DFT results

β-Si3N4(0001) terminated with 6.0 NH2 and 6.0 NH groups per nm², reaction N-BCl2* + NH3 + NH3 → N-BCl(NH2)* + NH3·HCl (co-reactant's ligand exchange; following N-H* + BCl3 → N-BCl2* + HCl; the grafted B is bonded to one NH of the surface), 1.50 nm² slab cell; ωB97M-V//r²SCAN+rVV10 (remark: r2SCAN+rVV10 missed its lab check on barriers); surface reaction barrier from the adsorbed reactant, E_act 0.58 eV; ΔE‡ measured from the infinitely separated reactants -0.76 eV; reverse barrier from the adsorbed products 0.63 eV
bromellite (BeO), point defect As_Be; r²SCAN; d_min(As–O), q = 0 1.96 angstrom; As off-site displacement, q = 0 0.32 angstrom; d_min(As–O), q = -1 1.98 angstrom; As off-site displacement, q = -1 0.38 angstrom; d_min(As–O), q = -3 1.97 angstrom; As off-site displacement, q = -3 0.79 angstrom